MACE-MPA-0 (machine-learned potential) gives NbMnRuGa (No. 216) a volume of 15 Å³ per atom.
HSE06 hybrid DFT gives a two-dimensional structure of HfZrS2Te2 a calculated largest eigenvalue gap in the neighborhood of the Fermi level of 0.519 eV and a calculated energy gap between occupied and unoccupied states of 0.519 eV.
PBEsol+DMFT gives a NbRh(101) slab (No. 123) (film thickness 6.8 Å) a largest paramagnetic-state d-shell local moment at long times of 0.209 μB, a max. instantaneous d moment of 1.783 μB and a mass enhancement factor of 1.165.
HSE06 hybrid DFT gives a Pt5Ge(110) slab (No. 12) (film thickness 8.9 Å) a WF of 5.4 eV.
DFT (PBEsol) gives a neutral indium monovacancy (7-fold site) in Ni3In7 (No. 229) (40-atom cell, Ni-rich growth conditions) a defect formation energy of 1.0 eV.
PBEsol+DMFT predicts that a manganese-on-tantalum substitution in TaP (tantalum phosphide) (No. 109) (dopant: Mn, 5.56%) has a largest paramagnetic-state d-shell local moment at long times of 2.321 μB and a max. instantaneous d moment of 2.974 μB.
r2SCAN meta-GGA gives a neutral gallium-on-phosphorus antisite defect (site 1 of 4) in GaAl5P4As2 (No. 156) (vs. pure elements, 36 atoms/cell) a defect formation energy of 3.8 eV.
r²SCAN+rVV10 gives a neutral gallium-on-selenium antisite defect (site 1 of 3) in InGa3Se3S (No. 160) (supercell of 32 atoms) (remark: doubtful: the moment doesn't fit the electron count, so bands are partly filled on this k-mesh) a total spin moment per cell of 0.778 μB and a highest spin magnetic moment among all atomic sites of 0.141 μB.
HSE06 hybrid DFT gives a germanium-on-gallium substitution in Sc2GaAl2N5 (No. 166) (sublattice concentration 1/4) a substitution energy of 2.1 eV.
r²SCAN+D3(BJ) predicts that a neutral tellurium monovacancy (site 2 of 4) in HfZr2NbTe8 (No. 2) (supercell of 24 atoms) has an average outward breathing displacement of the defect's nearest neighbours of 0.405 Å and a maximum host-atom displacement Δr_max of 0.561 Å.
r²SCAN+SOC predicts that a gallium-on-germanium substitution in Pd2Ge (No. 139) (sublattice concentration 1/8) has a DOS within ~0.4 eV of E_F of 0.416 states/eV per atom.
HSE06 hybrid DFT predicts that a neutral Sc-on-La antisite in LaScNi4 (F-43m) (24-atom cell) has a DOS within ~0.4 eV of E_F of 0.424 states/eV per atom.